Calculated properties

Crystal & Symmetry & Case & Method & Result & measured \\
\hline
Al$_5$Lu$_3$O$_{12}$ & Ia-3d, cubic & titanium on the lutetium site ($\mathrm{Ti_{Lu}}$), 1 in 12 & HSE06 & calculated widest gap near the Fermi level 3.273 eV; calculated gap between filled and empty levels 3.273 eV; net spin moment of the cell 1 μB; largest spin moment on one atom 0.835 μB & undoped Al5Lu3O12 (garnet, Ia-3d): band gap = 7.0 eV \\
Pt$_5$Ta$_4$Ge$_5$ & P1, triclinic & tin on the germanium site ($\mathrm{Sn_{Ge}}$) (9-fold site), 1 in 10 & AM05 & calculated widest gap near the Fermi level 1.020 eV; calculated gap between filled and empty levels 1.020 eV & - \\